First-principles data

SnBa2Sb4 (space group P-4m2)
functional: PBE
density: 5.75 g/cm3
energy relative to the most stable decomposition products: 79 meV atom⁻¹
cohesive energy (E_coh): 3.09 eV atom⁻¹
density of states at the Fermi level: 0.19 per eV per atom

CuCsF4 (space group I4/mcm)
functional: r2SCAN
density: 3.84 g/cm3
energy relative to the most stable decomposition products: 62 meV atom⁻¹
cohesive energy (E_coh): 3.49 eV atom⁻¹

Ga2CoMn5 (space group P-4m2)
functional: r2SCAN
density: 7.20 g/cm3
cohesive energy (E_coh): 3.50 eV atom⁻¹
density of states at the Fermi level: 0.48 per eV per atom

PtGaAl (space group P4/nmm)
functional: r2SCAN
density: 9.36 g/cm3
cohesive energy (E_coh): 4.85 eV atom⁻¹
density of states at the Fermi level: 0.355 per eV per atom